Calculated properties

Cu (Fm-3m), solute Au on the (111) surface, unreconstructed, with the B step (close-packed, with a triangular microfacet), on the vicinal (332) surface with terraces 11.7 Å wide, one Au per 7.6 Å of step, with Au in place of a top-layer Cu atom at the step's foot / DFT (PBEsol) / vertical distance above the unrelaxed step edge: -1.93 Å / lateral distance from the unrelaxed step edge (positive towards the lower terrace): 0.85 Å / nearest Au–Cu separation: 2.53 Å